Computed values

1. A-site-ordered perovskite SrFe4Cu3O12, v_O[0], cell size N_atoms = 40: r²SCAN (remark: doubtful) mean outward displacement of first-shell atoms from the defect site 0.098 Å, maximum change in position of a host atom 0.152 Å
2. V6FeIr (Pm-3), neutral Fe-on-V antisite, 32-atom cell: r²SCAN (remark: doubtful) mean outward displacement of first-shell atoms from the defect site -0.004 Å, maximum change in position of a host atom 0.017 Å